aqueous species Au(CH<sub>3</sub>N<sub>5</sub>)<sub>2</sub>(OH)<sub>2</sub>⁺, square planar, singlet, ligand bound by 2 ring N, protonated at ring N ×2; ligand, in any protonation state: 5-aminotetrazolate
functional: ωB97M-V/SMD//B3LYP-D4 with no outer waters
Au–N(ring) Wiberg bond index: 0.37
gold–hydroxo Wiberg bond order (WBO): 0.49